DFT results

Crystal & Space group & System & Functional & Remark & Result \\
\hline
CsCl-type AuMg & - & +1.5% biaxial strain in the (001) plane & HSE & doubtful: the k-mesh, or the interpolation on it, may be too coarse & strain-induced change in total energy 2.938 meV atom⁻¹; average in-plane stress (σ$_{xx}$ + σ$_{yy}$)/2 (tensile > 0) 2.015 GPa \\
Ni6GeAs & P4/mmm & - & PET-OMat-S (machine-learned potential) & - & formation energy -0.2 eV/atom \\
Cs$_{2}$KRbSe$_{2}$ & P$\bar{4}$m2 & - & GGA-PBEsol & - & B$_{0}$ 15 GPa \\
NbTa$_{2}$C$_{2}$ & R$\bar{3}$m & - & PET-OMAD-S (machine-learned potential) & - & lowest Γ-point phonon frequency excluding acoustic modes (imaginary reported as negative) 88.20 cm⁻¹ \\
CaMgSe$_{2}$ & R$\bar{3}$m & - & PET-OMat-S+D3(BJ) (machine-learned potential) & - & shear modulus (VRH average) 36.78 GPa; VRH Young's modulus 91.03 GPa; elastic constant C$_{11}$ 103.4 GPa; elastic constant C$_{12}$ 32.89 GPa; elastic constant C$_{13}$ 36.18 GPa; elastic constant C$_{33}$ 102.5 GPa \\
MgHgS2 & Pmc21 & - & GGA-PBEsol & - & formation energy -0.8 eV/atom \\
TaNbInC & P$\bar{3}$m1 & - & rev-vdW-DF2 & - & electronic density of states near the Fermi level (within about 0.2 eV) 0.435 states/eV per atom \\
ZrAuZn$_{4}$ & P6/mmm & +1.6% biaxial strain in the (11-20) plane, other dimensions held & r²SCAN & - & average nearest-neighbor distance 2.635 angstrom; shortest Zr nearest-neighbour distance 2.933 angstrom; longest Zr bond length in the first coordination shell 3.048 angstrom \\